Computed values

According to r2SCAN meta-GGA, the (110) facet of monoclinic Ag2PdO2 (C2/m, No. 12) (8.5 Å slab) has a valence band maximum below the vacuum level of 5.67 eV.
At the optPBE-vdW level, the (110) facet of cubic Mg2NiCu (Fm-3m, No. 225) (8.7 Å slab) shows a computed electronic band gap of 0.00 eV.
According to HSE06 hybrid DFT, a neutral Sb monovacancy (VSb) (next to 4 Ga) in tetragonal ordered Ga0.5Al0.5Sb (P-4m2, No. 115) (simulation box of 48 atoms) has a computed width of the largest electronic gap close to E_F of 0.349 eV and a computed gap between the highest occupied and lowest unoccupied levels of 0.000 eV.
According to MACE-MPA-0 (machine-learned potential), a neutral native O interstitial (O_{i}) in cubic Ti6Ga2O (Fm-3m, No. 225) (36-site supercell, all Δμ = 0 relative to the elemental phases) has a formation enthalpy of -3.47 eV.
According to WC, a neutral Pd vacancy in HfPd2P2 (P-3m1) (30-atom cell) has a D(E) averaged from about 0.4 eV below to about 0.4 eV above E_F of 0.554 states/eV per atom.
According to DFT-LDA, rhombohedral RbYTlInI6 (R3, No. 146) has a formation enthalpy of -1.33 eV atom⁻¹.
At the r²SCAN+SOC level, a neutral native Ba interstitial (Ba_{i}) in tetragonal Ba2MgZn3Ga4 (P-4m2, No. 115) (30-site supercell, all Δμ = 0 relative to the elemental phases) (remark: doubtful: it includes the strain energy of another functional's geometry) shows a formation enthalpy of 3.17 eV.
According to GAM, a neutral Ta monovacancy (VTa) in trigonal Ti5TaAl2C4 (P-3m1, No. 164) (48-site supercell, all Δμ = 0 relative to the elemental phases) (remark: doubtful: it includes the strain energy of another functional's geometry) has a formation enthalpy of 5.88 eV.
According to DFT (PBEsol), Sb at the P position (SbP) in tetragonal Cu2PS4 (I-42m, No. 121) (substituted fraction x = 1/8) has a ΔE_sub of 1.09 eV.
At the r2SCAN meta-GGA level, Rh at the Pt position (RhPt) (next to 3 Pt and 3 Te) in mitrofanovite Pt3Te4 (16.7% Rh doping) shows a D(E) averaged from about 0.4 eV below to about 0.4 eV above E_F of 0.364 states/eV per atom.
At the HISS level, a sheet of Ga2SnI6 (R3) (2 layers) shows a valence band maximum below the vacuum level of 6.55 eV.
At the HSE06 hybrid DFT level, a (11-20)-oriented film of GdCuO2 (ca. 7 Å thick, in the ordered crystal's own setting, outermost Gd sites occupied by Co) shows a total magnetic moment per atom of 1.38 μB/atom.
At the r2SCAN meta-GGA level, FeP4 (C2221) shows a computed minimum direct band gap of 1.347 eV. As measured, FeP4 (monoclinic, P21/c) has a band gap of 0.32 eV (300 K, thermal gap, twice the resistivity activation energy, resistivity vs temperature).
According to HSE06 hybrid DFT, neutral Ca on the Zn site (CaZn) (8-fold site) in trigonal Ca2Au3Zn6 (P31m, No. 157) (simulation box of 33 atoms) has a D(E) averaged from about 0.4 eV below to about 0.4 eV above E_F of 0.343 states/eV per atom.
According to HISS, a two-dimensional crystal of In6Ga2TeSe7 (remark: doubtful) has a valence band maximum below the vacuum level of 6.55 eV.
At the HISS level, rhombohedral Y8SiBi3Te4 (R-3m, No. 166) shows a D(E) averaged from about 0.4 eV below to about 0.4 eV above E_F of 0.299 states/eV per atom.